When Y3Cu2Ge4 (space group C2/m) is calculated with r2SCAN meta-GGA, the net magnetic moment μ is 0.00 μB/atom.
When the (312) surface of YCu4Zn2 (space group I4/mmm) is calculated with r2SCAN meta-GGA, the E_vac − EF is 3.72 eV.
When LiAlSnSe4 (space group I-4) is calculated with TASK, the calculated band-gap energy is 2.64 eV.
When GdVO4 (space group I41/amd) is calculated with r2SCAN+U, with HSE06's ε∞, the ω_max(Γ) with LO–TO splitting is 969 cm^-1 and the maximum refractive index n over all polarization directions is 2.08.
We ran AMSET without the carriers' screening of phonons (r2SCAN's bands fitted to HSE06's, with spin-orbit coupling) on Li2PbGeS4 (space group I-42m) and found that its POP share of the total electron scattering rate at 600 K (pure crystal) is 99 %, its ratio of the maximum n-type power factor along the best axis to the worst-axis power factor at the same carrier concentration (AMSET, 600 K) is 1.3, its peak n-type thermoelectric power factor S²σ at 600 K along the most favorable axis, from AMSET is 4.5 μW/(cm K²), its AMSET n-type conductivity at 600 K for n = 10¹⁹ cm⁻³ is 16 S/cm and its AMSET-calculated mobility at 600 K for an electron concentration of 10¹⁹ cm⁻³ is 10 cm2/V·s.
When the (211) face of Co2RuGa (space group Fm-3m) is calculated with r2SCAN meta-GGA, the surface energy γ is 2.31 J/m^2.
When Pa3Ru7P4 (space group C2/m) is calculated with r2SCAN meta-GGA, the net magnetic moment μ is 0.00 μB/atom.
When Ba2CdAs2 (space group Cmc2_1) is calculated with Boltzmann equation in r2SCAN+rVV10, the relative coherence contribution to the lattice thermal conductivity at room temperature (BTE, r2SCAN) is 6.00 %, the κL anisotropy (max/min) at room temperature from the r²SCAN phonon BTE is 2.06, the κ_lat along the lowest-conductivity axis (T = 300 K, BTE, r²SCAN) is 1.03 W m-1 K-1, the average relative linewidth ⟨Γ/ω⟩ at room temperature from the r2SCAN phonon Boltzmann equation is 2.30 % and the mean phonon thermal conductivity κph at room temperature calculated using r2SCAN with van der Waals corrections is 1.55 W m-1 K-1.